Computed values

| Crystal | Symmetry | Case | Functional | Volume per atom [Å^3/atom] |
|---|---|---|---|---|
| ZnFe₃ | I4/mmm | - | PBEsol | 12 |
| LuWO4 | C2/c | - | PET-OMat-S (machine-learned potential) | 12 |
| NaCs₂NF₆ | Fm3̄m | - | CHGNet 0.3.0 (machine-learned potential) | 16 |
| HgKSe | C2/m | - | PBEsol | 30 |
| VNiO₄ | P2/c | P = 1.5 GPa | PET-OMat-S (machine-learned potential) | 10 |
| Ag₃RhBa₄ | R3̄m | - | vdW-DF-C09 | 30 |
| Sn₂MgAs₂ | Cmc2₁ | - | PET-OMat-S+D3(BJ) (machine-learned potential) | 24 |
| CI₂Se₄ | Pna2₁ | P = 2 GPa | rVV10 | 27 |